| Compound | Case | Method | Remark | XPS chemical shift of Co 2p3/2 from the substrate component [eV] |
|---|---|---|---|---|
| adsorbate-free Co(0001) | surface Co atom (bonded to 9 Co, and to O of the adsorbate; 0.3 Å above the adsorbate-free surface's top heavy atom) beside intact adsorbed N2O, coverage 1.19 per nm² | PBEsol ΔSCF on r2SCAN+rVV10 geometries | at best metastable, as a reacted form is lower; about the mean of a spin-split line | -0.07 |